First-principles data

## molybdenite (MoS2) (#194), Cl_S–Va_Mo pair, 2H polytype, at the measured lattice, charge -3, atom: Cl with 2 Mo at 2.45 to 2.46 Å and 5 S at 3.08 to 3.17 Å, part of the defect
r2SCAN ΔSCF results
remark: such values missed their lab check, which had only other elements
core-level Cl 2p binding-energy shift (relative to Cl on S's site at charge +1): -2.92 eV
initial-state part of the Cl 2p shift (relative to Cl on S's site at charge +1): -2.98 eV
final-state (screening) part of the Cl 2p shift (relative to Cl on S's site at charge +1): 0.06 eV

## amorphous In-Ga-Zn oxide (In:Ga:Zn = 1:3:6), O atom (bonded to 1 In, 1 Ga and 2 Zn; 3.43 Å from the defect) at interstitial H (charge +1; as a hydroxyl; nearest metals Zn at 2.4 Å, Zn at 2.4 Å, Zn at 2.5 Å, Ga at 2.6 Å and Zn at 2.6 Å)
r2SCAN results
remark: not checked against measurements; a learned potential made the glass; without the cell's charged background, about 0.2 eV higher per unit of positive charge; with the core hole its sign may differ
initial-state O 1s binding-energy shift (relative to its element's mean in the defect-free film): -0.56 eV
initial-state O 1s binding-energy shift (relative to the same atom without the defect): 0.02 eV

## CoCp(CO)2 adsorbed on bare wurtzite ZnO(10-10), coverage 0.75 per nm², intact
HSE06-D3//r2SCAN+rVV10 results
remark: not checked against measurements
adsorption energy (negative if bound): -1.98 eV

## monolayer of GeS isostructural with SnS, at +1% biaxial strain, in a form that is relaxed from a start with the two planes slid opposite ways, and the metals close together between the chalcogens, on the polar form's lattice
r2SCAN+rVV10 results
remark: not checked against measurements
energy relative to the polar form: 45.23 meV per 4-atom cell

## germanium-doped wurtzite ZnO (4.17% of the cation sites) with 4.17% compensating cation vacancies, fully relaxed, one Zn44Ge2O48 SQS, uniform switching through the layered hexagonal (P6_3/mmc) structure
r2SCAN+rVV10 results
remark: this method missed its lab check; real films switch at far lower fields
intrinsic coercive field from the path's steepest slope (forward): 14.4 MV/cm
intrinsic coercive field from the path's steepest slope (backward): 14.4 MV/cm

## interstitial O in amorphous Ga-Zn oxide (Ga:Zn = 5:1), at a site where it rests at charge 0 as a peroxide ion, with O bonded to Ga at 1.90 Å, Ga at 2.23 Å, Zn at 2.36 Å, and O bonded to Ga at 1.96 Å, Ga at 2.08 Å, Fermi level at the conduction band minimum, against ½O2
HSE06 results
remark: a learned potential made the glass; not checked against measurements, and a related check on crystals missed; one site in one model; a lower form exists
formation energy (charge -2): -2.39 eV

## amorphous In-Ga oxide (In:Ga = 2:1), Ga atom (bonded to 5 O; 3.96 Å from the defect) at an O vacancy holding one H (charge +1; as H on metal; the missing O was bonded to 3 In and 1 Ga; nearest metals In at 2.2 Å, In at 2.2 Å, In at 2.2 Å, Ga at 2.3 Å and Ga at 4.0 Å)
r2SCAN results
remark: such values missed their lab check; a learned potential made the glass
quadrupole coupling C_Q of ⁷¹Ga: -13.9 MHz
field-gradient asymmetry η: 0.66

## (101)-oriented alpha-cristobalite SiO2 with 4.9 Q3 Si-OH surface sites per nm², band of the torsion of OH bonded to Si (one mode per cell) at the reacting site before the step O-Hf(C5H5)2Cl* + H2O → O-Hf(C5H5)2(OH)* + HCl (earlier: HfCp2Cl2 binds at O-H and loses Cl as HCl), supercell cross-section 1.6 nm²
rev-vdW-DF2 results
remark: not checked against measurements; less sure, as it couples to atoms that were held
infrared intensity (per cell, field normal to the surface): 0.5 km/mol

## the fifth transition state in the aqueous cleavage of the Ge-O bond of GeF3-OSi(OH)3 (a cluster model of a silicate of Ge) by OH⁻, 3 further explicit waters, etchant at 1 mol/L, associative path; at this point: H transfer
B3LYP-D4/C-PCM results
Ge-O distance (bond to the leaving group): 1.974 Å
magnitude of the imaginary frequency: 332 cm-1

## near-interface Se vacancy in the amorphous Al2O3/monolayer WSe2 stack, depth 1.6 Å in the WSe2 monolayer from interface 1, 3 W neighbours
HSE06+D3(BJ) results
remark: one site in one model; this method missed its lab check
isotropic W-183 hyperfine coupling of the atom with the most spin (charge state -1): -18.1 MHz

## Hf (P63/mmc), in shear on (0001) along [1-100], other stresses relaxed
PBEsol results
remark: the same calculation in r2SCAN missed its lab check
ideal shear strength (first peak of the true stress): 5.45 GPa

## HO2⁻-driven Si-O bond cleavage in water of the low-k OSG cluster model Si(CH3)2(OH)-OSiH3, with HO2⁻ keeping its O-O bond, 3 extra explicit H2O, [etchant] = 1 M, associative pathway
LC-ωPBE-D3(BJ)/SMD//B3LYP-D4 results
remark: this method missed its lab check; the change with temperature is unreliable
log10 of the Eyring rate per bond in s⁻¹ (80 °C, 1 mol/L of etchant): 2.3

## ordered Hf0.5Zr0.5O2 (#7), Fe_Hf center, total magnetic moment 4 μB for q = +2 and 5 μB for q = +1, metastable configuration at q = +2
HSE06 results
remark: the same atoms are lower as another defect; may be a broken-symmetry spin state; the spin is unsure; the host also self-traps holes; such barriers missed their lab check, and real ones can be far lower
classical capture barrier from the configuration-coordinate curves (hole capture at charge +1): 0.12 eV

## C diffusion along the Σ17 (410)[001] symmetric tilt grain boundary in fcc Cu
RPBE results
remark: the same calculation in r2SCAN missed its lab check
energy of the substitutional C above the most stable state of C there: 0.78 eV
energy of the interstitial C above the most stable state of C there: 0.00 eV

## bare Ir(111), ordered monolayer of the phosphonic acid C11H23O3P (R-PO(OH)2 → RPO3H* + ½ H2, R = undec-10-enyl), 3.93 molecules per nm², 1 per cell
BEEF-vdW on rev-vdW-DF2 geometries results
remark: not checked against measurements; a thicker slab probably binds a little more strongly
reaction energy per molecule (from the uncoated surface and the gas, negative if favourable): -1.43 eV

## pristine Ru(0001) slab, band of the in-plane vibration of H bonded to three Ru (the higher in wavenumber of 2 such; one mode per cell) at the reacting site after the step SiHMe3 → SiMe3* + H*, supercell cross-section 1.0 nm²
PBEsol results
remark: such values missed their lab check in r2SCAN+rVV10; the product may have lower forms
harmonic wavenumber: 855 cm-1

## InAs(110) (clean surface), Si atom (in C3H9Si; bonded to 3 C, and to As of the surface) of the adsorbed product of the step SiMe3(NMe2) → SiMe3* + NMe2*, surface coverage 0.64 nm⁻²
r2SCAN ΔSCF on r2SCAN+rVV10 geometries results
remark: its lab check passed, but had no case like this; the product may have lower forms
core-level Si 2p3/2 binding energy (from the vacuum level of the adsorbate-free surface, calibrated to one measured line): 104.95 eV

## cubic diamond (C), Mg_C–S_C pair, charge -1, spin 1/2, about Cs symmetry, nucleus: C with 4 C at 1.47 to 1.57 Å, 2.89 Å from the atom with the most spin, mean of 2 alike
HSE06 results
remark: this charge is never the stable one; probably depends on the cell's size
isotropic ¹³C hyperfine coupling a: 31.6 MHz
axial ¹³C hyperfine coupling b (A∥ = a + 2b): 0.58 MHz
net spin on the atom (in its Voronoi cell): 0.007 electrons
net s spin on the atom (in its PAW sphere): 0.004 electrons

## single Ru adatom on a pseudomorphic Ru monolayer on Pt(111)
transition-state theory on r2SCAN+rVV10 with PBEsol's prefactor results
remark: not checked against measurements; the slab's magnetism may be an artefact; the added element's arrangement is assumed
rate per path of hopping in the easiest direction (25 °C): 6600 s⁻¹
rate per path of hopping in the easiest direction (100 °C): 370000 s⁻¹
rate per path of hopping in the easiest direction (250 °C): 3.7e+07 s⁻¹
rate per path of hopping in the easiest direction (400 °C): 4.6e+08 s⁻¹

## gas-phase metathesis of VCl4 with SiH3N(CH3)2 to form V(N(CH3)2)Cl3 and SiH3Cl
transition-state theory with Eckart tunneling on ωB97M-V//ωB97X-D3(BJ) results
remark: not checked against measurements
log10 of the rate constant in cm³ molecule⁻¹ s⁻¹ (100 °C, high-pressure limit): -19.3
log10 of the rate constant in cm³ molecule⁻¹ s⁻¹ (200 °C, high-pressure limit): -18.5
log10 of the rate constant in cm³ molecule⁻¹ s⁻¹ (300 °C, high-pressure limit): -18.0
log10 of the rate constant in cm³ molecule⁻¹ s⁻¹ (400 °C, high-pressure limit): -17.6

## elementary step CCO* → CO* + C* over Mo(321) in the presence of 18.9 preadsorbed O* per nm², cell cross-section 1.11 nm^2
harmonic transition-state theory on r2SCAN+rVV10//rev-vdW-DF2 results
remark: the same calculation in rev-vdW-DF2 missed its lab check on clean surfaces' barriers; the surface itself rearranges; the layer rearranges into a higher form than its reference, and a lower one may exist; an adsorbed state may be short-lived; the layer has a lower arrangement that the search missed; counts from the reactant's rearranged layer; may include a further rebuilding of the surface
log10 of the backward rate constant in s⁻¹ (300 °C, per site at unit coverages): -19.0

## Ta (P42/mnm), B trapped at a vacancy, the lowest of the inequivalent Ta sites, B next to 10 Ta, including the vacancy's formation, B taken from B2H6 with release of H2
r2SCAN results
remark: not checked against measurements
solution energy (without zero-point energy): 1.11 eV
solution energy (with zero-point energy): 0.71 eV

## orthorhombic Pca2₁ ZrO2, biaxial strain -3% in the (101) film plane, domain-wall-free switching along the path that swaps polar and spacer layers
PBEsol results
remark: not checked against measurements
switching barrier: 26.6 meV per formula unit
spontaneous polarization (half the charge switched along c): 61.2 μC/cm²

## slab model of the monoclinic ZrO2 (001) surface (P21/c, free-standing, 6 cation layers), 2x1 cell, bare film, Be-doped at 1 Zr sites with 1 O vacancy, cell area 54 Å², dopants in the 2nd cation layer
r2SCAN+rVV10 results
remark: not checked against measurements
mean change on doping in the bond vectors of cation layer 1 (counted from the face near the dopants): 0.43 Å
mean change on doping in the bond vectors of cation layer 2 (counted from the face near the dopants): 0.81 Å
mean change on doping in the bond vectors of cation layer 3 (counted from the face near the dopants): 0.22 Å
mean change on doping in the bond vectors of cation layer 4 (counted from the face near the dopants): 0.07 Å
mean change on doping in the bond vectors of cation layer 5 (counted from the face near the dopants): 0.04 Å
mean change on doping in the bond vectors of cation layer 6 (counted from the face near the dopants): 0.02 Å